DFT results

* Y2Ag2Ge3 (Cmcm): r2SCAN meta-GGA formation energy -0.57 eV/atom
* Nb2Co3Ga2 (R3m): r2SCAN meta-GGA formation energy -0.29 eV/atom
* LaSc5Zn6 (Immm): r2SCAN meta-GGA formation energy -0.34 eV/atom
* copper arsenide (Cu7As) (Fm-3m): r2SCAN meta-GGA formation energy 0.05 eV/atom
* Co2Ni6Pt intermetallic (C2/m): r2SCAN meta-GGA formation energy -0.02 eV/atom
* rubidium lead niobium sulfide (RbPbNbS4) (P2_1/m): r2SCAN+rVV10 formation energy -1.10 eV/atom
* thallium strontium calcium bromide (Tl2SrCaBr6) (R3): r2SCAN+rVV10 formation energy -1.77 eV/atom
* Cs2KBO3 (C2): r2SCAN meta-GGA formation energy -2.05 eV/atom
* sodium thallium gallium fluoride (NaTl2GaF6) (Fm-3m): r2SCAN meta-GGA formation energy -2.62 eV/atom
* iron nickel phosphide (FeNi14P) (P4/mmm): r2SCAN meta-GGA formation energy -0.07 eV/atom
* strontium lanthanum ruthenium silicide (SrLaRu2Si2) (P4mm): r2SCAN meta-GGA formation energy -0.73 eV/atom
* ScMn3Ni8 intermetallic (P3m1): r2SCAN meta-GGA formation energy -0.26 eV/atom